With HSE06, we obtain for the O_i–Cl_O pair in monoclinic ZrO2 (charge -2, spin 1/2, on the O site with 3 Zr at a mean 2.09 Å, about C1 symmetry, nucleus: Zr with 7 O at 2.05 to 2.21 Å, 3.38 Å from the atom with the most spin) a local spin population from Voronoi analysis of 0.020 electrons, a s-orbital spin population in the atom's PAW sphere of 0.003 electrons and a d-projected spin magnetization within the atom's PAW sphere of 0.015 electrons.
With r²SCAN on HSE06 geometries, we obtain for the P_Si–C_N pair in sinoite (Si2N2O) (charge -1, spin 1/2, about C1 symmetry, nucleus: P with 1 C at 1.71 Å, 1 O at 1.74 Å and 2 N at 1.74 to 1.86 Å, part of the defect and with the most spin) (remark: this charge is never the stable one) a local spin population from Voronoi analysis of 0.457 electrons.
With r²SCAN on HSE06 geometries, we obtain for Sn on Hf's site next to Sr on Hf's site in monoclinic HfO2 [P21/c] (charge -1, spin 1/2, about C1 symmetry, nucleus: Sn with 6 O at 1.99 to 2.14 Å, part of the defect, 2.78 Å from the atom with the most spin) (remark: this charge is never the stable one) a local spin population from Voronoi analysis of -0.005 electrons.
Calculations on the V_Ga–O_P pair in zinc-blende GaP (charge 0, spin 1, about C3v symmetry, nucleus: Ga with 4 P at 2.34 to 2.37 Å, 2.34 Å from the atom with the most spin, mean of 3 alike) with DD-PBE0 on HSE06 geometries yield a local spin population from Voronoi analysis of 0.007 electrons.
With r²SCAN on HSE06 geometries, we obtain for Si on Hf's site next to W on Hf's site in HfZrO4 [Pc] (polar orthorhombic phase, Hf and Zr in alternate (001) planes, charge 0, spin 1, about C1 symmetry, nucleus: Si with 4 O at 1.65 to 1.70 Å, part of the defect, 4.15 Å from the atom with the most spin) a local spin population from Voronoi analysis of 0.002 electrons.
With DD-PBE0 on HSE06 geometries, we obtain for the Cr_i–Zn_Si pair in diamond cubic Si (charge +1, spin 3/2, about C3v symmetry, nucleus: Si with 4 Si at 2.34 to 2.35 Å, 4.9 Å from the atom with the most spin, mean of 3 alike) (remark: may be spin-contaminated) a local spin population from Voronoi analysis of 0.010 electrons.
With PBEsol on HSE06 geometries, we obtain for a Sn_As center in cubic GaAs (charge 0, spin 1/2, about C1 symmetry, nucleus: Ga with 3 As at 2.45 to 2.46 Å and 1 Sn at 2.54 Å, 2.54 Å from the atom with the most spin) (remark: probably depends on the cell's size; sensitive to the k-mesh) a local spin population from Voronoi analysis of 0.004 electrons.
Calculations on Ni on Ti's site in anatase TiO2 [I41/amd] (charge -1, spin 1/2, about D2d symmetry, nucleus: Ni with 6 O at 1.85 to 1.99 Å, part of the defect and with the most spin) with r²SCAN on HSE06 geometries yield a local spin population from Voronoi analysis of 0.880 electrons.
Calculations on a Ni_Al center in wurtzite AlN (charge -2, spin 1/2, about Cs symmetry, nucleus: Ni with 4 N at 2.06 to 2.18 Å, part of the defect and with the most spin) with DD-PBE0 on HSE06 geometries yield a local spin population from Voronoi analysis of 0.974 electrons.
With r²SCAN on HSE06 geometries, we obtain for the Y_La–N_O pair in hexagonal La2O3 (charge 0, spin 1/2, on the O site with 6 La at a mean 2.73 Å, about Cs symmetry, nucleus: Y with 6 O at 2.24 to 2.73 Å and 1 N at 2.69 Å, part of the defect, 2.69 Å from the atom with the most spin) a local spin population from Voronoi analysis of -0.003 electrons.
Calculations on a Sn_Hf center in zircon-type HfSiO4 (charge -1, spin 1/2, about D2d symmetry, nucleus: Hf with 8 O at 2.08 to 2.32 Å, 3.61 Å from the atom with the most spin, mean of 4 alike) with HSE06 (remark: this charge is never the stable one) yield a local spin population from Voronoi analysis of 0.002 electrons and a d-projected spin magnetization within the atom's PAW sphere of 0.002 electrons.
With r²SCAN on HSE06 geometries, we obtain for Mg on Si's site next to Sc on Si's site in 4H-SiC [P63mc] (4H polytype, charge 0, spin 3/2, on the hexagonal site of Si and the quasi-cubic site of Si, about Cs symmetry, nucleus: C with 3 Si at 1.88 to 1.89 Å and 1 Mg at 2.12 Å, 3.55 Å from the atom with the most spin) (remark: the ground state is unsure) a local spin population from Voronoi analysis of 0.447 electrons.
Calculations on F on O's site next to F on O's site in α-quartz GeO2 [P3121] (charge +1, spin 1/2, about C1 symmetry, nucleus: F with 1 Ge at 1.79 Å, part of the defect, 2.18 Å from the atom with the most spin) with HSE06 (remark: this charge is never the stable one) yield a local spin population from Voronoi analysis of 0.103 electrons, a s-orbital spin population in the atom's PAW sphere of 0.008 electrons and a site-projected net spin of p character (PAW sphere) of 0.066 electrons.
Calculations on an Au_i center in wurtzite GaN (charge +2, spin 1/2, about Cs symmetry, nucleus: Ga with 4 N at 1.90 to 2.01 Å and 1 Ga at 2.73 Å, 5.69 Å from the atom with the most spin) with r²SCAN on HSE06 geometries yield a local spin population from Voronoi analysis of 0.000 electrons.
With HSE06, we obtain for an Os_Ga center in β-Ga2O3 (charge +2, spin 3/2, on the Ga site with 6 O at a mean 2.00 Å, about Cs symmetry, nucleus: Ga with 6 O at 1.90 to 2.19 Å, 3.14 Å from the atom with the most spin, mean of 2 alike) a local spin population from Voronoi analysis of 0.010 electrons, a s-orbital spin population in the atom's PAW sphere of 0.005 electrons, a site-projected net spin of p character (PAW sphere) of 0.005 electrons and a d-projected spin magnetization within the atom's PAW sphere of 0.002 electrons.
With PBEsol on HSE06 geometries, we obtain for Re on Zn's site in wurtzite ZnO [P63mc] (charge +3, spin 1, about C3v symmetry, nucleus: Re with 5 O at 1.86 to 2.10 Å, part of the defect and with the most spin) a local spin population from Voronoi analysis of 1.333 electrons.
With DD-PBE0 on HSE06 geometries, we obtain for a Cd_Ge center in diamond-cubic Ge [Fd-3m] (at the measured lattice, charge -1, spin 1/2, about Cs symmetry, nucleus: Ge with 4 Ge at 2.44 to 2.45 Å, 3.92 Å from the atom with the most spin) (remark: probably depends on the cell's size; sensitive to the k-mesh) a local spin population from Voronoi analysis of 0.022 electrons.
Calculations on the V_O–Hf_Al pair in α-Al2O3 [R-3c] (charge -1, spin 1, about C1 symmetry, nucleus: Hf with 5 O at 2.09 to 2.40 Å, part of the defect and with the most spin) with PBEsol on HSE06 geometries (remark: the ground state is unsure) yield a local spin population from Voronoi analysis of 0.912 electrons.